Simulation summary

- KTl [P63/mmc]: r2SCAN meta-GGA K 3p PDOS per atom integrated over occupied states 6.0, mean energy of the filled potassium 3p states measured from the Fermi level -15.92 eV, Tl 6s PDOS per atom integrated over occupied states 1.5, mean energy of the filled thallium 6s states measured from the Fermi level -6.51 eV, Tl 6p PDOS per atom integrated over occupied states 2.2, mean energy of the filled thallium 6p states measured from the Fermi level -1.77 eV